Computed values

We ran DFT-PBEsol on the band of the skeletal bend at CH bonded to two C and Mg (mixed with the bend of CH bonded to two C and Mg; the higher in wavenumber of 2 such; 2 modes per cell) at the reacting site after the step O-SiMe3* + MgCp2 → O-Mg(C5H5)* + Si(C5H5)Me3 (earlier: SiMe3(NMe2) binds at O-H and loses NMe2 as HNMe2) on hydroxylated α-cristobalite SiO$_{2}$(101) (single silanols, 4.9 OH/nm²) (1.6 nm² cell) (remark: not checked against measurements; the product may have lower forms) and found that its out-of-plane IR intensity per cell is 4.1 km/mol.